Simulation summary

| formula | space group | theory | result |
|---|---|---|---|
| Ni$_6$P | Cmcm, #63 | DFT-PBE | mass per unit volume 8.27 g/cm³; signed distance to the hull of all other phases (positive above) 41 meV/atom; E$_{coh}$ 4.79 eV/atom; total density of states (TDOS) at E$_F$ 0.96 per eV per atom |
| Al$_2$SiO$_5$ | P2$_1$, #4 | DFT-r2SCAN | ε$_∞$ (r2SCAN) 2.91 |
| BiMnVO$_5$ | P-1, #2 | r2SCAN+U | atomic volume 14.1 Å³ per atom |
| PbSb2O6-type MnSb$_2$O$_6$ | - | r2SCAN+U | E$_{form}$ -1.76 eV/atom |